Simulation summary

crystal & space group & system & theory & remark & result \\
\hline
W (110), bare & - & reaction thiophene → C4H3S* + H* (by C-H scission), 1.13 nm² cell & RPBE//r2SCAN+rVV10 & r2SCAN+rVV10 missed its lab check on barriers & activation barrier (from the adsorbed state) 0.89 eV; transition-state energy (relative to the separated reactants) -0.43 eV \\
cobalt silicide CoSi & P213 & W atom occupying a Si lattice site (W_Si) & LAK + defect scattering theory & not checked against measurements; only the initial slope, as a whole at.% may add far less; may not be converged with the cell's size & residual resistivity in the dilute limit 236 μΩ cm per at.% \\
noncrystalline Al2O3 having OH at an areal density of 7.2 per nm², plus the surface species produced by Ru(dmbd)(CO)3 → Ru(dmbd)(CO)2* + CO & - & reaction Ru(dmbd)(CO)2* + H2 → Ru(dmbd)(CO)2(H2) (which leaves the surface), 1.11 nm² cell, gas at 10 Pa & transition-state theory on rev-vdW-DF2//r2SCAN+rVV10 & not checked against measurements; one patch of a glass that a learned potential made; the slab has a lower form & log10 of the net rate per site in s⁻¹, ignoring competing reactions (150 °C) -4.1; log10 of the net rate per site in s⁻¹, ignoring competing reactions (250 °C) -2.5; log10 of the net rate per site in s⁻¹, ignoring competing reactions (350 °C) -1.4; log10 of the net rate per site in s⁻¹, ignoring competing reactions (450 °C) -0.6 \\
a-In–Ga–Zn–O with cation ratio In:Ga:Zn = 10:1:1 & - & O atom (neighbours In at 2.09 Å (which has 5 O), In at 2.15 Å (5 O), In at 2.31 Å (5 O), In at 2.51 Å (5 O); 2.47 Å from the defect) at an O vacancy (charge +2; the missing O was bonded to 4 In; nearest metals In at 2.2 Å, In at 2.5 Å, In at 2.6 Å, In at 2.6 Å and In at 3.7 Å), 1 eV broadening, energy scale calibrated to ZnO's measured peak & LAK with a full core hole on r2SCAN geometries & not checked against measurements; a learned potential made the glass & peak cross-section of the O K-edge absorption (1st of 3 peaks) 1.10 Mb; peak cross-section of the O K-edge absorption (2nd of 3 peaks) 0.60 Mb; peak cross-section of the O K-edge absorption (3rd of 3 peaks) 0.48 Mb \\
bare NiSi(010), in the setting Pnma, whose b is the shortest axis & - & F atom (in C4F5; bonded to C; F-C 1.40 Å) of reacted hexafluorobutadiene (split into C4F5 (on Ni and Si) and F (on Si)), coverage 0.89 per nm² & r2SCAN ΔSCF on r2SCAN+rVV10 geometries & its lab check passed, but had no case like this; the thin slab distorts; the surface is metastable, as it has a lower form; other products may be lower & core-level F 1s binding energy (from the Fermi level, calibrated to one measured line) 684.97 eV \\
surface reaction CHCHCHCHCC(ads) + O(ads) → CCHCHCHCC(ads) + OH(ads) on Cu(111) & - & - & rev-vdW-DF2 & this method missed its lab check & activation barrier from the separately adsorbed reactants 0.85 eV \\
α-cristobalite SiO2(101) surface carrying 4.9 fluorine atoms per nm² on which 1.2 oxygen atoms per nm² have then been exchanged for 2 F apiece & - & removal of one surface atom as SiF4(g), 1.63 nm² cell & RPBE//r2SCAN+rVV10 & not checked against measurements; an upper bound & removal energy (at the easiest site found, with any ligands taken from the surface) 1.28 eV \\
reaction TaBr5(g) + 7/3 [AlI3]2(g) + 7 H2(g) → Al3Ta(s) + 5/3 AlBr3(g) + 14 HI(g) & - & - & optB88-vdW//rev-vdW-DF2 & this method missed its lab check, putting depositions too far uphill & electronic reaction energy 13.77 eV; reaction free energy with each gas at 1 bar (200 °C) 9.44 eV; reaction free energy with each gas at 1 bar (300 °C) 8.64 eV; reaction free energy with each gas at 1 bar (400 °C) 7.87 eV \\
a-Si3N4 slab terminated by NH2 (4.3 nm⁻²) and NH (4.3 nm⁻²) & - & reaction N-H* + HfI4 → N-HfI3* + HI, 1.16 nm² cell, gas at 10 Pa & transition-state theory on r2SCAN+rVV10 & not checked against measurements; its edge-sharing tetrahedra may be unusually reactive; one patch of a glass that a learned potential made; other bonds change too; the adsorbed by-product has given its proton to another atom; the slab has a lower form & Arrhenius activation energy of desorption of the gaseous product (250 °C) 0.84 eV; log10 of the prefactor of desorption of the gaseous product in s⁻¹ (250 °C) 15.8; log10 of the rate constant of desorption of the gaseous product in s⁻¹ (250 °C) 7.8 \\
Sn-O bond breaking (Sn-oxo resist model cluster: Sn(OH)3-OSn(OH)2CH3, reagent: HF, solvent: water) & - & 3 further explicit waters, etchant at 1 mol/L, a path on which the metal first binds the new group & r2SCAN-D4/SMD//B3LYP-D4 & this method missed its lab check; includes the metal's uptake of water; the metal may hold too few waters; forms with a further bridge, which can be much lower, were left out & Gibbs energy of the reactant complex relative to the separated reactants (25 °C) -31.0 kJ/mol; Gibbs energy of the first transition state relative to the separated reactants (Sn-F forms, 25 °C) -14.2 kJ/mol; Gibbs energy of the first intermediate relative to the separated reactants (with the bond whole and a new group other than water on the metal, 25 °C) -76.8 kJ/mol; Gibbs energy of the second transition state relative to the separated reactants (H transfer, 25 °C) -50.5 kJ/mol; Gibbs energy of the second intermediate relative to the separated reactants (with the bond whole and a new group other than water on the metal, 25 °C) -84.7 kJ/mol; Gibbs energy of the product complex relative to the separated reactants (25 °C) -45.8 kJ/mol \\
H/Si0.5Ge0.5(100)-(2×1) (1 H per dimer atom) + HCl (4.9 nm⁻²) & - & recoil ejection of GeH2 from the surface, kick along the outward normal to the group GeH2 as a whole, which has 1 Ge-Si and 1 Ge-Ge bonds to the surface and whose Ge lies 3.36 Å below the highest atom, 1.22 nm² cell at 0 K, one trajectory after a recoil of 5.831 eV & r2SCAN molecular dynamics & - & rise of the GeH2 (at 13.99 fs) 0.53 Å; rise of the GeH2 (at 29.39 fs) 1.03 Å; rise of the GeH2 (at 49.19 fs) 1.53 Å; rise of the GeH2 (at 77.79 fs) 2.01 Å; rise of the GeH2 (at 123.2 fs) 2.51 Å; rise of the GeH2 (at 180.55 fs) 3.01 Å \\
amorphous InGaZnO4 (cooled at 270 K/ps) & - & 13 non-hydroxyl O atoms (those within 4 Å of the defect) at interstitial H (charge +1; as a hydroxyl; nearest metals Zn at 2.4 Å, Zn at 2.5 Å, Zn at 2.6 Å, Ga at 2.6 Å and In at 2.6 Å) & DFT (r2SCAN) & not checked against measurements; a learned potential made the glass; without the cell's charged background, about 0.2 eV higher per unit of positive charge & mean initial-state O 1s binding-energy shift (relative to the same atoms without the defect) 0.06 eV \\
rutile SnO2 & - & Au atom occupying a Sn lattice site (Au_Sn), charge +1, no free-carrier scattering, 1e20 defects/cm³, averaged over directions & PBEsol (partly with r2SCAN force constants) + T-matrix and Boltzmann transport & the same calculation in r2SCAN missed its lab check on dopants that give free carriers & lattice thermal conductivity at 300 K (with only the defect's mass change) 33.6 W/(m K) \\
a free-standing (111) film of 5 cation layers cut from polar orthorhombic (Pca21) Hf0.5Zr0.5O2 & - & polar axis c, Hf and Zr in alternate planes, with 1 × (O replaced by N on the positive face and H⁺ added on the negative face) per 45 Å² cell & r2SCAN+rVV10 & the same calculation in HSE06 missed its lab check; sensitive to the arrangement of H; the k-mesh can miss a band edge & ionisation energy (from the bulk band edge, polarization's positive face) 7.13 eV; ionisation energy (from the bulk band edge, polarization's negative face) 6.42 eV \\
alpha-CaF2 & - & H interstitial (H_i), in its lowest form at each charge & DFT (r2SCAN) & not checked against measurements & isotropic principal value of the elastic dipole (positive if it expands the crystal) (charge -1, Fermi level at the valence band top) 4.4 eV \\
a-In–Ga–Zn–O with cation ratio In:Ga:Zn = 4:2:3 & - & O atom (bonded to 4 In; 3.08 Å from the defect) at interstitial H (charge +1; as a hydroxyl; nearest metals Zn at 2.3 Å, Zn at 2.6 Å, Zn at 2.7 Å, In at 2.8 Å and In at 2.8 Å) & DFT (r2SCAN) & such values missed their lab check; a learned potential made the glass & quadrupole coupling C_Q of ¹⁷O -2.09 MHz; field-gradient asymmetry η 0.07 \\
a-In–Ga–Zn–O with cation ratio In:Ga:Zn = 2:1:2 & - & Zn atom (bonded to 4 O; 3.83 Å from the defect) at an O vacancy (charge +2; the missing O was bonded to 3 In; nearest metals In at 2.5 Å, In at 2.5 Å, In at 2.5 Å, In at 3.3 Å and Zn at 3.4 Å) & HSE06 on r2SCAN geometries & such values missed their lab check; a learned potential made the glass; includes a lasting rearrangement of the glass & quadrupole coupling C_Q of ⁶⁷Zn -25.4 MHz \\
aqueous cleavage of the Si-Cl bond of Si(OSiH3)(OH)2-Cl (a cluster model of SiO2 with leftover Cl) by water (helped by HF) & - & 3 further explicit waters, etchant at 1 mol/L, associative path & ωB97M-V/SMD//B3LYP-D4 & this method missed its lab check & electronic energy of the reactant complex relative to the separated reactants -48.4 kJ/mol; electronic energy of the first transition state relative to the separated reactants (Si-O forms and H transfer) -20.7 kJ/mol; electronic energy of the intermediate relative to the separated reactants (adduct) -39.5 kJ/mol; electronic energy of the second transition state relative to the separated reactants (Si-Cl breaks and H transfer) -37.0 kJ/mol; electronic energy of the product complex relative to the separated reactants -72.7 kJ/mol \\
indium phosphide InP & - & native P interstitial (P_i), charge 0, spin 1/2, about Cs symmetry, nucleus: P with 1 P at 2.13 Å and 3 In at 2.52 to 2.62 Å, 2.13 Å from the atom with the most spin & hybrid DFT (HSE06) & - & net spin on the atom (in its Voronoi cell) 0.195 electrons; net s spin on the atom (in its PAW sphere) 0.002 electrons; net p spin on the atom (in its PAW sphere) 0.098 electrons; net d spin on the atom (in its PAW sphere) 0.003 electrons \\
near-interface arsenic dangling bond (backed by two gallium atoms and one aluminum atom) in a stack of Al2O3 on arsenic-terminated GaAs(001) & - & 1.0 Å into the GaAs from interface 2, the lower As-terminated (001) face of GaAs against Al2O3, total charge 0, reaction: among the atoms of As• + HF, a step that breaks As-H and Al-F and forms As-H and Al-F & RPBE & one path at one site in one model; a more direct path may be much lower; an end point may not be fully relaxed; more than one step, with one saddle converged; not checked against measurements & forward barrier 1.89 eV; reverse barrier 0.87 eV \\
monoclinic ZrO2 & - & C interstitial (C_i) & DFT (r2SCAN) & the spin is unsure; a lower state may be missing & unpaired electrons (charge +4) 0.0; unpaired electrons (charge +2) 0.0; unpaired electrons (charge +1) 1; unpaired electrons (charge 0) 0.0; local moment on the C atom (charge +1, in its PAW sphere) 0.34 μB \\
amorphous Ga2O3 (a-Ga2O3) & - & Ga atom (neighbours O at 1.89, 1.91, 2.03 and 2.06 Å; H at 1.52 Å; nearest metal Ga at 2.84 Å; 1.52 Å from the defect) at an O vacancy holding one H (charge -1; as H on metal; the missing O was bonded to 3 Ga; nearest metals Ga at 1.6 Å, Ga at 1.6 Å, Ga at 2.1 Å, Ga at 3.3 Å and Ga at 3.4 Å) & LAK ΔSCF on r2SCAN geometries & not checked against measurements; a learned potential made the glass; metals trap two of the electrons, and in HSE06 such forms are almost never as stable as charge +1; without the cell's charged background, about 0.2 eV higher per unit of positive charge & core-level Ga 2p binding-energy shift (relative to its element's mean in the defect-free film) -0.32 eV \\
a-In–Ga–Zn–O with cation ratio In:Ga:Zn = 4:1:1 & - & O atom (bonded to 2 In and 1 Ga; to 3 In and 1 Ga without the defect; 2.61 Å from the defect) at interstitial H (charge -1; as H on metal; nearest metals Zn at 1.7 Å, In at 2.1 Å, Ga at 2.2 Å, In at 3.2 Å and In at 3.7 Å) & DFT (r2SCAN) & not checked against measurements; a learned potential made the glass; usually not the lowest form at this charge; includes a lasting rearrangement of the glass; without the cell's charged background, about 0.2 eV higher per unit of positive charge; with the core hole its sign may differ & initial-state O 1s binding-energy shift (relative to its element's mean in the defect-free film) -0.12 eV; initial-state O 1s binding-energy shift (relative to the same atom without the defect) -0.10 eV \\
Al-terminated L12 Al3Sc(210) with a flat, clean surface & - & primitive surface cell & DFT (r2SCAN) & - & relaxation of the top interlayer spacing (negative if it contracts) -16.4 % \\